Computed values

TaSbBr, 2D slab, at the lattice parameters of TaAsBr by MACE-MPA-0 (machine-learned potential) -> lowest optical phonon frequency at Γ (imaginary shown as negative) 74.68 cm-1
monoclinic IrCoNi2Si4 (Pm, #6), ε_biax = +3% in the (001) plane by DFT (PBEsol) -> unit-cell edge length a 5.353 angstrom, b lattice parameter 3.361 angstrom, unit cell dimension c 5.692 angstrom, theoretical density 7.797 g/cm^3, average nearest-neighbor distance 2.313 angstrom, minimum first-shell distance around Si 2.282 angstrom
orthorhombic ordered Ge0.25Si0.75O2 (Immm, #71), under an applied pressure of 2 GPa by rigid-ion Morse (force field) -> cell volume per atom 8.6 Å³/atom
SnSeTe, 2D slab by DFT (PBEsol) -> DOS within ~0.2 eV of E_F 0.402 states/eV per atom
ordered In0.375Ga0.625Se, 2D slab, +2% equibiaxial in-plane strain by DFT-LDA -> valence band maximum below the vacuum level 5.92 eV
CuScI3Br (Cm) by PBE+D3(BJ) -> formation energy -1.20 eV atom⁻¹
BaSrRu2O6 (Amm2), +3% uniaxial strain along [100] by DFT (PBEsol) -> net spin moment 0.00 μB/atom
rhombohedral InGa4N3As2 (R3m, #160) by PET-OMAD-S (machine-learned potential) -> formation energy -0.13 eV atom⁻¹
tetragonal MnFe2Pd2Ni7 (P4mm, #99), ε_biax = -1% in the (001) plane by DFT (PBEsol) -> unit-cell edge length a 3.562 angstrom, unit cell dimension c 10.78 angstrom, theoretical density 9.599 g/cm^3, average nearest-neighbor distance 2.482 angstrom, minimum first-shell distance around Fe 2.440 angstrom, maximum first-shell bond length around iron 2.579 angstrom
tetragonal Hg3SeTe2 (I-4m2, #119), at the lattice parameters of Cd3SeTe2 by MACE-MPA-0 (machine-learned potential) -> bulk modulus 39 GPa
Mg2Zn2S3Se (Amm2), -1% biaxial strain in the (100) plane by optB88-vdW -> CBM effective mass 0.19 m_e
KFe3Al8O17 (Cm) by PBE+U -> unit-cell edge length a 9.958 angstrom, b lattice parameter 5.745 angstrom, unit cell dimension c 12.12 angstrom, lattice parameter β (conventional cell) 105.8 °
Sr2AlNbO6 (P4/mmm) by TPSS (remark: doubtful: it includes the strain energy of another functional's geometry) -> formation energy -2.96 eV atom⁻¹
orthorhombic GaAlNSb (Pmm2, #25) by DFT (PBE) -> DOS within ~0.2 eV of E_F 0.309 states/eV per atom, mean carrier speed at the Fermi energy 7.333 10⁵ m/s
trigonal GaAl5N5P (P3m1, #156) by PET-OMAD-S (machine-learned potential) -> bulk modulus 162 GPa
tetragonal RbN2 (I4/mmm, #139), ε_biax = -0.75% in the (100) plane by DFT (PBEsol) -> lowest optical phonon frequency at Γ (imaginary shown as negative) 163.5 cm-1
tetragonal Pb2NbTiO6 (P4mm, #99) by LAK -> cell volume per atom 13.4 Å³/atom
rhombohedral ordered In0.5Al0.5Sb (R3m, #160), applied [11-20]–[0001] shear of +6.75% by DFT (PBE) -> E_strained − E_unstrained 9.879 meV/atom, shearing stress 1.404 GPa
trigonal Zn3S2Te (P3m1, #156) by DFT (PBEsol) -> cell volume per atom 22.0 Å³/atom
Nowotny–Juza LiZnN by PBE+D3 (remark: without LO-TO splitting) -> highest-frequency Γ mode without LO–TO splitting 531 cm-1
tetragonal SrFe2ZrO6 (P4/mmm, #123) by DFT-LDA -> DOS within ~0.2 eV of E_F 0.560 states/eV per atom, spin polarisation in the vicinity of the Fermi level -57.47 %, maximum site-projected spin moment 1.412 μ_B
AlNbAs2Br2, sheet, +1.6% biaxial strain in its plane by HSE06@PBE -> calculated energy band gap 1.17 eV
rhombohedral SrCd (R-3m, #166) by DFT (PBEsol) -> DOS within ~0.2 eV of E_F 0.777 states/eV per atom
orthorhombic Hf3Ni2Si3 (Cmcm, #63) by DFT (PBE) -> formation energy -0.88 eV atom⁻¹